When Se substituting for Cu (site 2 of 2) in BaCu3O4 [Cmmm] (1 in 12) is calculated with DFT-r2SCAN, the net spin moment of the cell is 3.001 μB and the largest spin moment on one atom is 0.592 μB.
When a hafnium substitutional on niobium in NbKO3 [P4mm] (substitution level 1/6) is calculated with DFT-PBEsol (remark: doubtful: the moment doesn't fit the electron count, so bands are partly filled on this k-mesh), the net spin moment of the cell is 0.500 μB and the largest spin moment on one atom is 0.046 μB.
When neutral antisite phosphorus on the aluminum sublattice (site 2 of 7) in Al7P5As2 [Cm] (cell size N_atoms = 42) is calculated with DFT-r2SCAN, the net spin moment of the cell is 0.000 μB and the largest spin moment on one atom is 0.000 μB.
We ran DFT (LDA) on an iridium substitutional on niobium (site 1 of 2) in NbBiO4 [P-1] (substitution level 1/4) (remark: doubtful: the moment doesn't fit the electron count, so bands are partly filled on this k-mesh) and found that its net spin moment of the cell is 0.657 μB and its largest spin moment on one atom is 0.311 μB.
We ran DFT-r2SCAN on an oxygen substitutional on nitrogen (site 3 of 6) in Al2ScB3N6 [Cm] (5.56% O doping) and found that its net spin moment of the cell is 0.999 μB and its largest spin moment on one atom is 0.210 μB.
When a bromine substitutional on lithium in FeLa2LiO6 [R-3] (substitution level 1/4) is calculated with mBEEF (remark: not the ground state), the net spin moment of the cell is 14 μB and the largest spin moment on one atom is 3.234 μB.
When an arsenic substitutional on sulfur in Cu2B2SSe3 [C2] (substitution level 1/4) is calculated with r2SCAN+D4 (remark: doubtful: the moment doesn't fit the electron count, so bands are partly filled on this k-mesh), the net spin moment of the cell is 0.889 μB and the largest spin moment on one atom is 0.130 μB.
We ran r2SCAN+rVV10 on a lead substitutional on aluminum (4-fold site) in Al2Ca2O5 [Fmmm] (substitution level 1/8) and found that its net spin moment of the cell is 1 μB and its largest spin moment on one atom is 0.228 μB.
When a neutral N vacancy (site 1 of 6) in GaAl7N8 [Amm2] (48-atom cell) is calculated with r2SCAN+D3(BJ)-ATM, the net spin moment of the cell is 1 μB and the largest spin moment on one atom is 0.089 μB.
We ran vdW-DF2 on a silicon substitutional on aluminum in AlCr5 [Cmmm] (substitution level 1/4) (remark: doubtful: the moment doesn't fit the electron count, so bands are partly filled on this k-mesh) and found that its net spin moment of the cell is 10.43 μB and its largest spin moment on one atom is 1.742 μB.
We ran r2SCAN+D3(BJ)-ATM on a rhenium substitutional on magnesium in chalcopyrite MgSiP2 [I-42d] (10% Re doping) and found that its net spin moment of the cell is 1 μB and its largest spin moment on one atom is 0.371 μB.
When a fluorine substitutional on oxygen in H4CrO2Cl2 [C2/m] (substitution level 1/6) is calculated with DFT-HSE06 (remark: not the ground state), the net spin moment of the cell is 13 μB.
When a molybdenum substitutional on silver in AlAgTe2 [I-42d] (substitution level 1/8) is calculated with DFT-PBEsol, the net spin moment of the cell is 5 μB and the largest spin moment on one atom is 3.175 μB.
When a tin substitutional on aluminum (site 2 of 2) in Al2AgLiSe4 [I-4] (substitution level 1/8) is calculated with LAK, the net spin moment of the cell is 1 μB and the largest spin moment on one atom is 0.172 μB.
We ran vdW-DF2 on a neutral vacant silicon site in IrTiLiSi [F-43m] (cell size N_atoms = 64) and found that its net spin moment of the cell is 1.998 μB and its largest spin moment on one atom is 0.130 μB.
We ran DFT (LDA) on Re substituting for Hg in Cu2HgSiS4 [Pmn21] (1 in 4) and found that its net spin moment of the cell is 0.999 μB and its largest spin moment on one atom is 0.487 μB.
When an arsenic substitutional on sulfur (next to 1 Hg and 3 Zn) in Zn3HgCd2S6 [P3m1] (substitution level 1/18) is calculated with r2SCAN+D3(BJ)-ATM (remark: doubtful: the moment doesn't fit the electron count, so bands are partly filled on this k-mesh), the net spin moment of the cell is 0.540 μB and the largest spin moment on one atom is 0.118 μB.
We ran DFT (LDA) on a neutral vacant uranium site in WUB4 [Cmmm] (cell size N_atoms = 24) (remark: doubtful) and found that its net spin moment of the cell is 0.969 μB.
We ran optPBE-vdW on a zirconium substitutional on copper in 2H β-CuCNS (substitution level 1/8) and found that its net spin moment of the cell is 3.001 μB and its largest spin moment on one atom is 1.211 μB.
When a bismuth substitutional on lead (site 1 of 2) in Pb2CaSrTe4 [P2/m] (substitution level 1/8) is calculated with vdW-DF, the net spin moment of the cell is 1 μB and the largest spin moment on one atom is 0.584 μB.
When a hafnium substitutional on magnesium in ilmenite TiMgO3 (substitution level 1/8) is calculated with DFT-PBEsol, the net spin moment of the cell is 1.999 μB and the largest spin moment on one atom is 0.232 μB.
We ran r2SCAN+D3(BJ)-ATM on neutral antisite aluminum on the gold sublattice in AlAuHf [F-43m] (cell size N_atoms = 48) (remark: doubtful: the moment doesn't fit the electron count, so bands are partly filled on this k-mesh) and found that its net spin moment of the cell is 1.25 μB and its largest spin moment on one atom is 0.080 μB.
We ran optB86b-vdW on P substituting for S (next to 3 Bi) in Ge2Bi2S2Te3 [R3m] (1 in 8) (remark: doubtful) and found that its net spin moment of the cell is 0.001 μB and its largest spin moment on one atom is 0.000 μB.
When a neutral vacant indium site (site 1 of 3) in AlIn3As2Sb2 [P1] (cell size N_atoms = 32) is calculated with DFT-r2SCAN (remark: doubtful), the net spin moment of the cell is 0.483 μB and the largest spin moment on one atom is 0.103 μB.
We ran r2SCAN+SOC on V substituting for Zn in rock-salt ZnO [Fm-3m] (12.5% V) and found that its net spin moment of the cell is 2.955 μB, its largest spin moment on one atom is 2.592 μB and its largest orbital moment on one atom, in size is 0.048 μB.
We ran DFT-PBEsol on a neutral vacant arsenic site (next to 4 B) in AlGa2B2As5 [R3m] (cell size N_atoms = 30) (remark: doubtful) and found that its net spin moment of the cell is 0.125 μB and its largest spin moment on one atom is 0.023 μB.
We ran DFT-PBEsol on a vanadium substitutional on tantalum (13-fold site) in a sheet of Ta2S (25% V doping) (remark: doubtful: the moment doesn't fit the electron count, so bands are partly filled on this k-mesh) and found that its net spin moment of the cell is 0.740 μB and its largest spin moment on one atom is 0.598 μB.
We ran DFT-PBEsol on Pb substituting for In in Ag2InAlTe4 [I-4] (1 in 5) (remark: doubtful) and found that its net spin moment of the cell is 0.293 μB and its largest spin moment on one atom is 0.028 μB.
We ran SOGGA on a neutral Sc-on-Mo antisite in Sc2MoO6 [P42/mnm] (36-atom cell) (remark: doubtful: the moment doesn't fit the electron count, so bands are partly filled on this k-mesh) and found that its net spin moment of the cell is 2.184 μB and its largest spin moment on one atom is 0.349 μB.
We ran vdW-DF-cx+U on an antimony substitutional on selenium in CrSeI [P2_1/m] (substitution level 1/8) (remark: doubtful: the moment doesn't fit the electron count, so bands are partly filled on this k-mesh) and found that its net spin moment of the cell is 23.53 μB and its largest spin moment on one atom is 3.430 μB.
When a scandium substitutional on vanadium (next to 4 Se and 2 Te) in V2Mo2Se7Te [Cm] (substitution level 1/4) is calculated with DFT-HSE06, the net spin moment of the cell is 3.328 μB, the largest spin moment on one atom is 1.568 μB, the density of states within about 0.4 eV of the Fermi level is 0.228 states/eV per atom and the spin polarisation near the Fermi level is 14.18 %.
We ran DFT-PBEsol on a neutral vacant oxygen site (next to 2 Al) in NbAlBa2O6 [P4/mmm] (cell size N_atoms = 40) (remark: doubtful: the moment doesn't fit the electron count, so bands are partly filled on this k-mesh) and found that its net spin moment of the cell is 0.769 μB and its largest spin moment on one atom is 0.099 μB.